- gaseous (SiH2O)3, name: cyclotrisiloxane: binary-encounter-Bethe (BEB) theory on G0W0 levels//ωB97X-D3(BJ) (remark: not checked against measurements) electron-impact ionization rate coefficient (Maxwellian electrons, kT = 2 eV) 1.7e-16 m³/s, electron-impact ionization rate coefficient (Maxwellian electrons, kT = 3 eV) 1.9e-15 m³/s, electron-impact ionization rate coefficient (Maxwellian electrons, kT = 5 eV) 1.5e-14 m³/s, electron-impact ionization rate coefficient (Maxwellian electrons, kT = 10 eV) 9.1e-14 m³/s
- In-Ga-O in the amorphous phase (In:Ga at. ratio 1:5), Ga atom (bonded to 4 O; 4.00 Å from the defect) at an O vacancy with one H 2.8 Å away (charge -1; as H on metal; the missing O was bonded to 3 Ga; the metals nearest to the vacant site are Ga at 1.5 Å, Ga at 1.7 Å, Ga at 2.2 Å, Ga at 3.2 Å and Ga at 3.3 Å): LAK on r²SCAN geometries (remark: such values missed their lab check; a learned potential made the glass; metals trap two of the electrons, and in HSE06 such forms are almost never as stable as charge +1) quadrupole coupling C_Q of ⁷¹Ga 29.4 MHz
- amorphous In-Ga-Zn-O (In:Ga:Zn = 1:2:1), O atom (bonded to 1 In and 2 Ga; to 1 In, 2 Ga and 1 Zn without the defect; 2.56 Å from the defect) at an O vacancy holding one H (charge -1; as H on metal; the missing O was bonded to 2 In, 1 Ga and 1 Zn; nearest metals Zn at 1.9 Å, In at 2.3 Å, In at 2.3 Å, Ga at 2.5 Å and In at 3.4 Å): HSE06 on r²SCAN geometries (remark: such values missed their lab check; a learned potential made the glass; it may ionize in a larger cell; metals trap two of the electrons, and in HSE06 such forms are almost never as stable as charge +1) quadrupole coupling C_Q of ¹⁷O 5.17 MHz
- amorphous In-Ga oxide (In:Ga = 1:2), O atom (bonded to 3 Ga; 3.97 Å from the defect) at interstitial H (charge +1; as a hydroxyl; nearest metals Ga at 2.4 Å, Ga at 2.4 Å, Ga at 3.0 Å, Ga at 3.1 Å and In at 3.4 Å): r²SCAN (remark: such values missed their lab check; a learned potential made the glass) quadrupole coupling C_Q of ¹⁷O 5.32 MHz, field-gradient asymmetry η 0.83